Computed values

TiNb<sub>4</sub>C<sub>4</sub> (titanium niobium carbide) (C2/m), spin-orbit: if heavy
functional: phonons alone in r2SCAN, at 300 K
electron-phonon resistivity ρ<sub>e</sub>-ph at T = 300 K: 21.77 μΩ cm
electron mean free path λ at 300 K (r2SCAN, with any SOC correction): 8.8 nm

Fe6AlB2 (Immm)
functional: r2SCAN, from the optical spectrum
plasma frequency of the Drude term: 2.90 eV

Cu<sub>2</sub>ZnSiTe<sub>4</sub> (I-4)
functional: DFT (r2SCAN)
G: 28 GPa
Young's modulus E: 73 GPa

Mg<sub>2</sub>InSbN<sub>4</sub> (Pmn2<sub>1</sub>)
functional: Boltzmann equation in the hybrid HSE06
κ<sub>C</sub>/(κ<sub>P</sub> + κ<sub>C</sub>) at 300 K (phonon BTE, HSE06): 0.22 %
max/min LTC anisotropy at 300 K (DFT-HSE06 + BTE): 1.60
κ<sub>L</sub> along the lowest-κ<sub>L</sub> direction (HSE06, 300 K): 39.1 W/m·K
phonon ⟨Γ/ω⟩ at 300 K (HSE06, BTE): 0.42 %
average lattice thermal conductivity at 300 K from the Boltzmann transport equation (HSE06): 50.53 W/m·K

Ba-Hg-Bi compound BaHg<sub>2</sub>Bi (Fm-3m)
functional: DFT (r2SCAN)
signed spin polarisation of the current (majority +, minority −): 0.00 %
smallest principal plasma frequency: 4.68 eV
maximum plasma frequency over all directions: 4.68 eV
ρλ: 15.6 10⁻¹⁶ Ω m²
ρ<sub>0λ</sub> along the optimal transport axis: 15.6 10⁻¹⁶ Ω m²
ρλ figure of merit along the least favorable axis: 15.6 10⁻¹⁶ Ω m²

Y<sub>2</sub>SiP (Cmcm)
functional: DFT (r2SCAN)
Λ at κ<sub>cum</sub>/κ<sub>L</sub> = 0.5 (r2SCAN phonon BTE, 300 K): 64.5 nm
r2SCAN BTE 4ph share of heat-carrying phonon scattering at T = 300 K: 5.7 %

Mg<sub>30</sub>CdZnO<sub>32</sub> (magnesium cadmium zinc oxide) (P4/mmm)
functional: hybrid DFT (HSE06)
net magnetic moment μ: 0.00 μ_B/atom

Sr<sub>5</sub>W<sub>3</sub>O<sub>14</sub> (strontium tungsten oxide) (Cc), gap: HSE06, wavelength: 532, thickness: 500
functional: r2SCAN with independent particles and HSE06's gap, where absorption reaches 1 per μm
remark: by direct transitions alone, 0.58 eV above the indirect gap
threshold energy hν for an absorption coefficient of 1 per micron: 4.55 eV

Ca4As2S (I-42d)
functional: r2SCAN+rVV10
crystallographic density D<sub>x</sub>: 3.35 g/cm³
signed distance to the hull of all other phases (positive above): 11 meV/atom
E<sub>coh</sub> per atom: 4.27 eV per atom

MgBeSn<sub>2</sub>P<sub>4</sub> (magnesium beryllium tin phosphide) (I-4), (123) surface plane
functional: r2SCAN+rVV10
remark: may be polar
surface formation energy: 1.11 J m⁻²

Y<sub>4</sub>CN (Imma)
functional: DFT (r2SCAN)
r2SCAN electron-phonon resistivity at 300 K in the lowest-resistivity direction, including any SOC correction: 50.84 μΩ cm

Ag<sub>25</sub>Bi<sub>3</sub>O<sub>18</sub> (silver bismuth oxide) (P-3)
functional: r2SCAN+rVV10
theoretical E<sub>gap</sub>: 0.35 eV

Sc-Rh-Al compound Sc<sub>3</sub>Rh<sub>4</sub>Al (P4/mmm)
functional: DFT (r2SCAN)
formation energy: -1.09 eV per atom

Ca<sub>3</sub>GaN<sub>3</sub> (calcium gallium nitride) (P6<sub>3</sub>/m)
functional: hybrid DFT (HSE06)
theoretical smallest direct gap: 2.13 eV
crystallographic density D<sub>x</sub>: 3.43 g/cm³
signed distance to the hull of all other phases (positive above): -1 meV/atom

Ga<sub>4</sub>SnSb<sub>2</sub>Se (I-42m)
functional: DFT (r2SCAN)
bulk modulus B: 51 GPa

Y-Cu-In compound YCuIn<sub>2</sub> (I4/mmm)
functional: r2SCAN+rVV10
crystallographic density D<sub>x</sub>: 7.54 g/cm³
signed distance to the hull of all other phases (positive above): 22 meV/atom
E<sub>coh</sub> per atom: 3.90 eV per atom
electronic DOS g(E<sub>F</sub>): 0.27 per eV per atom